formula & system & theory & Ga-O Wiberg bond order (bond to the leaving group) & intrinsic atomic orbital charge on the central Ga [e] & intrinsic atomic orbital charge on the leaving O [e] & Ga-F Wiberg bond order (new bond) \\
\hline
first intermediate in the aqueous cleavage of the Ga-O bond of Ga(OH)2(H2O)-OSi(OH)3 (a cluster model of a silicate of Ga) by HF & 3 further explicit waters, etchant at 1 mol/L, a path on which the metal first binds the new group; at this point: with the bond whole and a new group other than water on the metal & ωB97M-V/SMD//B3LYP-D4 & 0.65 & 1.44 & -1.02 & 0.59 \\